| Crystal | Space group | Method | Remark | Magnetic moment [μB/atom] |
|---|---|---|---|---|
| MgNa2SiTe4 | I-4 | HSE06 | - | 0.0 |
| orthorhombic LiHf$_{2}$O$_{4}$F | Cmcm | HSE06 | - | 0.0 |
| cubic AgIrO$_{3}$ | F$\bar{4}$3m | r²SCAN | the magnetic order is undecided | 0.1 |
| rhombohedral SrCa$_{3}$P$_{2}$I$_{2}$ | R$\bar{3}$m | r²SCAN | - | 0.0 |
| monoclinic CsKIn$_{2}$F$_{6}$ | Cm | r2SCAN+rVV10 | - | 0.0 |
| monoclinic La$_{47}$Ni$_{15}$InN | Cm | r²SCAN | the magnetic order is undecided | 0.0 |
| CsSbO3 | R-3 | r²SCAN | - | 0.0 |
| rhombohedral Lu$_{2}$Hf$_{2}$N$_{3}$ | R$\bar{3}$m | r²SCAN | - | 0.0 |
| tetragonal SrSc$_{34}$O$_{3}$N$_{32}$ | I4/m | r²SCAN | - | 0.0 |
| MgUO2Cl4 | C2/m | r2SCAN+rVV10 | - | 0.0 |
| monoclinic Zn$_{2}$BeSe$_{3}$ | Cc | r²SCAN | - | 0.0 |
| rhombohedral ScNb$_{2}$C$_{2}$ | R$\bar{3}$m | r²SCAN | - | 0.0 |